Simulation summary

Q: What does a dielectric-dependent hybrid+SOC give for the lanthanum scandate–Pb0.5Sr0.5SnO3 heterointerface on a (001) Pb0.5Sr0.5SnO3 substrate?
A: The VBO (first layer relative to the second layer) is -0.432 eV, the calculated band gap E_g of the first layer is 6.162 eV and the calculated band gap E_g of the second layer is 3.290 eV.

Q: What does a dielectric-dependent hybrid+SOC give for the β-Ga₂O₃–β-In₀.₅Al₁.₅O₃ heterointerface on a (010) β-Al₀.₇₅In₀.₂₅GaO₃ substrate (remark: this method failed a lab check: barrier for holes)?
A: The VBO (first layer relative to the second layer) is 0.237 eV.

Task: estimate the HSE06+SOC result for In0.0625Al0.75Ga0.1875N/AlN on AlN(0001) (remark: this method failed a lab check: barrier for holes).
Answer: VBO (first layer relative to the second layer) 0.436 eV

Q: What does a dielectric-dependent hybrid+SOC give for the lead hafnate–lead zirconate heterointerface on a (001) PbHfO₃ substrate?
A: The VBO (first layer relative to the second layer) is -0.021 eV, the calculated band gap E_g of the first layer is 3.484 eV and the calculated band gap E_g of the second layer is 3.623 eV.